We ran GGA-PBEsol on PdCr3 [Pm-3n, No. 223] and found that its average DOS within approximately ±0.2 eV of the Fermi level is 1.395 states/eV per atom.

When W3Se2Te4 [P3m1, No. 156] (uniaxial strain ∥ [1-100]: -0.8%) is calculated with rev-vdW-DF2, the calculated VBM–CBM gap is 0.50 eV.

We ran HSE on InAgTe2 [I-42d, No. 122] (at a pressure of 1 GPa) and found that its calculated VBM–CBM gap is 1.04 eV. Measurements on InAgTe2 (I-42d) at ambient pressure find a band gap of 1.0 eV (bulk).

When Lu4CTe3 [Cmmm, No. 65] is calculated with SevenNet-0 (machine-learned potential), the lowest optical-branch frequency at the BZ center (negative for an imaginary mode) is 31.06 cm^-1.

When H2V2O5 [C2/m, No. 12] ((001) in-plane biaxial strain of +1.2%) is calculated with r²SCAN, the net spin moment is 0.22 μB per atom.

When AlIn5P3Sb3 [P3m1, No. 156] is calculated with GGA-PBEsol, the reflectivity at 589 nm is 41.32 %, the refractive index at 589 nm is 4.142, the imaginary part of the refractive index at 589 nm is 1.340, the refractive index at 193 nm is 0.868 and the imaginary part of the refractive index at 193 nm is 2.223.

When rock-salt UAs is calculated with GGA-PBEsol, the average DOS within approximately ±0.2 eV of the Fermi level is 2.972 states/eV per atom, the mean Fermi velocity ⟨v_F⟩ is 1.223 10⁵ m/s, the spin polarisation of the electronic states near the Fermi level is 71.11 %, the G_Hill is 36.74 GPa, the Hill-averaged Young's modulus is 98.04 GPa and the maximum spin magnetic moment on a single atom is 1.843 μB. Measurements on it find an ordered moment of 1.9 μB (NaCl type, for U, type f1 magnetic phase, neutron diffraction).

When SnGe2SeTe2 [Cm, No. 8] is calculated with r²SCAN, the length of lattice vector a is 18.66 Å, the lattice constant b is 4.205 Å, the c-axis lattice parameter is 4.390 Å, the volumetric mass density is 5.843 g/cm3, the average nearest-neighbor distance ⟨d_NN⟩ is 2.745 Å and the angle β between the conventional lattice vectors a and c is 99.19 deg.

When RhMnCl6 [C2, No. 5] (parallel spins) is calculated with DFT-LDA, the mean atomic volume is 20.1 Å3/atom.

We ran rSCAN on OsBa2P2 [I4/mmm, No. 139] and found that its spin polarisation of the electronic states near the Fermi level is -29.62 % and its maximum spin magnetic moment on a single atom is 0.345 μB.

When SnBr2 [P-3m1, No. 164] is calculated with r²SCAN+rVV10, the mean atomic volume is 33.8 Å3/atom.

When CuPt4U [F-43m, No. 216] is calculated with MS1, the mean atomic volume is 16.5 Å3/atom.